Calculated properties

When monoclinic Nb2O2F3 [C2/c, no. 15] is calculated with r2SCAN meta-GGA, the density is 5.05 g/cm³ and the cohesive energy is 6.06 eV/atom.

We ran r2SCAN+U on hexagonal CsNiCl3 (cesium nickel chloride) [P63/mmc, no. 194] and found that its density is 3.65 g/cm³ and its energy above competing phases is -57 meV/atom.

When monoclinic Li3RuO4 (lithium ruthenium oxide) [P2/c, no. 13] is calculated with GGA-PBE, the density is 4.20 g/cm³ and the cohesive energy is 4.63 eV/atom.

When beta-TiCl3 is calculated with r2SCAN+rVV10, the density is 2.69 g/cm³, the energy above competing phases is -71 meV/atom and the cohesive energy is 4.19 eV/atom. In the lab, TiCl3 (hexagonal) shows a density of 2.64 g/cm³ (298 K). In the lab, TiCl3 (phase not stated) shows a cohesive energy of 3.93 eV per atom (heats of formation).

When tetragonal CsTl2F3 (cesium thallium fluoride) [I4/mmm, no. 139] is calculated with r2SCAN+rVV10, the density is 7.24 g/cm³, the energy above competing phases is 58 meV/atom and the cohesive energy is 3.53 eV/atom.

When Ru2NbIn [Fm-3m] is calculated with r2SCAN meta-GGA, the density is 10.68 g/cm³, the cohesive energy is 5.72 eV/atom and the states at Fermi level is 0.043 per eV per atom.

We ran r2SCAN+rVV10 on orthorhombic Cs2Au2ICl5 [Pmm2, no. 25] and found that its density is 5.13 g/cm³, its energy above competing phases is 7 meV/atom and its cohesive energy is 2.95 eV/atom.

We ran r2SCAN+rVV10 on orthorhombic CsYMgTe2Se [Cmcm, no. 63] and found that its density is 4.67 g/cm³, its energy above competing phases is 2 meV/atom and its cohesive energy is 4.05 eV/atom.

We ran r2SCAN+rVV10 on tetragonal NaAlSe2 (sodium aluminum selenide) [I-4, no. 82] (no spin) and found that its density is 3.23 g/cm³ and its cohesive energy is 3.68 eV/atom.

We ran r2SCAN meta-GGA on KCuZnF6 [R-3] and found that its density is 3.93 g/cm³ and its cohesive energy is 3.58 eV/atom.

When cubic TiSnO3 is calculated with GGA-PBE, the density is 5.80 g/cm³, the energy above competing phases is 168 meV/atom and the cohesive energy is 5.74 eV/atom.

We ran r2SCAN meta-GGA on La2IrSi [Cmc21] and found that its density is 8.34 g/cm³, its cohesive energy is 5.72 eV/atom and its states at Fermi level is 0.79 per eV per atom.

When monoclinic NaZnB2O4F [P21, no. 4] is calculated with r2SCAN+rVV10, the density is 3.21 g/cm³, the energy above competing phases is 154 meV/atom and the cohesive energy is 5.45 eV/atom.

When rhombohedral AgNiBr3 (silver nickel bromide) [R-3, no. 148] is calculated with r2SCAN+rVV10, the density is 5.70 g/cm³, the energy above competing phases is 47 meV/atom and the cohesive energy is 3.05 eV/atom.

We ran r2SCAN+rVV10 on monoclinic ordered Sn0.2Ge0.8Te [Cm, no. 8] and found that its density is 6.11 g/cm³ and its cohesive energy is 3.30 eV/atom.

When Nb3SeCl7 [P3m1] is calculated with r2SCAN+rVV10, the density is 3.99 g/cm³, the energy above competing phases is -54 meV/atom and the cohesive energy is 4.54 eV/atom.

We ran GGA-PBE on tetragonal Ti-Nb-Co compound Ti5NbCo2 [P-4m2, no. 115] and found that its density is 6.18 g/cm³, its energy above competing phases is 78 meV/atom, its cohesive energy is 5.57 eV/atom and its states at Fermi level is 1.57 per eV per atom.

We ran r2SCAN+rVV10 on tetragonal Au2TcBr6 (gold technetium bromide) [I4/m, no. 87] and found that its density is 5.96 g/cm³, its energy above competing phases is 112 meV/atom and its cohesive energy is 2.83 eV/atom.

When cubic TlMgAlF6 (thallium magnesium aluminum fluoride) [F-43m, no. 216] is calculated with r2SCAN meta-GGA, the density is 5.19 g/cm³ and the cohesive energy is 4.78 eV/atom.

When triclinic Na3Li2Au3O4 (sodium lithium gold oxide) [P1, no. 1] is calculated with r2SCAN meta-GGA, the density is 6.43 g/cm³ and the cohesive energy is 3.47 eV/atom.

We ran r2SCAN meta-GGA on tetragonal CaTa2O6 (calcium tantalum oxide) [P4/mmm, no. 123] and found that its density is 6.85 g/cm³, its energy above competing phases is 54 meV/atom and its cohesive energy is 7.13 eV/atom.

We ran r2SCAN meta-GGA on KLaHf2S6 [P-31m] and found that its density is 3.99 g/cm³, its energy above competing phases is 48 meV/atom and its cohesive energy is 5.45 eV/atom.

When rhombohedral TlLuS2 (thallium lutetium sulfide) [R-3m, no. 166] is calculated with r2SCAN+rVV10, the density is 7.49 g/cm³ and the cohesive energy is 4.96 eV/atom.

We ran r2SCAN meta-GGA on rhombohedral SrPbTi2O6 (strontium lead titanium oxide) [R3m, no. 160] and found that its density is 6.60 g/cm³ and its cohesive energy is 6.09 eV/atom.

We ran r2SCAN meta-GGA on hexagonal K3CuO3 (potassium copper oxide) [P63/m, no. 176] and found that its density is 2.75 g/cm³, its energy above competing phases is 62 meV/atom and its cohesive energy is 3.31 eV/atom.

We ran PBE+U on PbFe2F6 [Fddd] and found that its density is 5.04 g/cm³.

When Tl4V2O7 [P-3m1] is calculated with r2SCAN meta-GGA, the density is 7.21 g/cm³, the energy above competing phases is -18 meV/atom and the cohesive energy is 4.76 eV/atom. In the lab, Tl4V2O7 (phase not stated) shows a density of 8.21 g/cm³ (292 K).

We ran r2SCAN meta-GGA on hexagonal LiIrB (lithium iridium boride) [P63/mmc, no. 194] and found that its density is 8.42 g/cm³, its energy above competing phases is 329 meV/atom, its cohesive energy is 5.21 eV/atom and its states at Fermi level is 0.18 per eV per atom.

When tetragonal La-Pt-Sn compound LaPt2Sn2 [P4/nmm, no. 129] is calculated with r2SCAN meta-GGA, the density is 11.19 g/cm³, the energy above competing phases is 15 meV/atom, the cohesive energy is 5.34 eV/atom and the states at Fermi level is 0.53 per eV per atom.

We ran r2SCAN+rVV10 on Sr2Mn3As2O2 [I4/mmm] and found that its density is 5.54 g/cm³, its energy above competing phases is -54 meV/atom, its cohesive energy is 4.60 eV/atom and its states at Fermi level is 0.28 per eV per atom.

When orthorhombic Cs-Au compound CsAu [Cmcm, no. 63] is calculated with r2SCAN meta-GGA, the density is 6.82 g/cm³, the energy above competing phases is -30 meV/atom and the cohesive energy is 2.42 eV/atom. Experiment gives CsAu (CsCl type, Pm-3m) a density of 7.065 g/cm³.

When cubic RbAuI2 (rubidium gold iodide) [Pa-3, no. 205] is calculated with r2SCAN+rVV10, the density is 5.27 g/cm³, the energy above competing phases is 57 meV/atom and the cohesive energy is 2.73 eV/atom.